[HSE06] N_O with added H near the a-SiO₂/a-InGaZnO₄ interface, 1.3 Å into the amorphous InGaZnO4 from interface 1 (remark: one site in one model; the passivant doesn't stay bonded at the defect; its depth differs with its charge; not checked against measurements): binding energy of H relative to a free H atom (positive if bound), charge state +1 before and after binding = 4.91 eV
[HSE06] N_O with added H near the a-Al₂O₃/a-In₃GaZn₂O₈ interface, 0.1 Å into the amorphous In3GaZn2O8 from interface 1 (remark: one site in one model; includes a wider rearrangement of the stack; its depth differs with its charge; the passivant doesn't stay bonded at the defect; not checked against measurements): binding energy of H relative to a free H atom (positive if bound), charge state +5 before and after binding = 3.64 eV, binding energy of H relative to a free H atom (positive if bound), Fermi level at midgap of amorphous In₃GaZn₂O₈ = 3.64 eV